We ran DFT (r2SCAN) on In5P2AsNSb in Cm and found that its mean distance from As to its 4 nearest neighbours is 2.636 Å and its mean distance from N to its 4 nearest neighbours is 2.261 Å.
We ran hybrid DFT (HSE06) on Zn3In3AsP2Te3 in Cm and found that its mean distance from As to its 4 nearest neighbours is 2.589 Å and its mean distance from P to its 4 nearest neighbours is 2.514 Å.
When ZnSiAsP in I2_12_12_1 is calculated with DFT (r2SCAN), the mean distance from As to its 4 nearest neighbours is 2.391 Å.
We ran DFT (r2SCAN) on AlGa4As4N in P1 and found that its mean distance from As to its 4 nearest neighbours is 2.448 Å.
When Ga3AlNAs3 in Pm is calculated with DFT (r2SCAN), the mean distance from As to its 4 nearest neighbours is 2.423 Å.
When Zn3Ge3P3SbAs2 in Cm is calculated with DFT (r2SCAN), the mean distance from As to its 4 nearest neighbours is 2.533 Å and the mean distance from Sb to its 4 nearest neighbours is 2.670 Å.
We ran DFT (r2SCAN) on Al7P4SbAs2 in P1 and found that its mean distance from As to its 4 nearest neighbours is 2.457 Å.
We ran hybrid DFT (HSE06) on Ga2ZnSiAsP3 in Cm and found that its mean distance from As to its 4 nearest neighbours is 2.420 Å and its mean distance from P to its 4 nearest neighbours is 2.348 Å.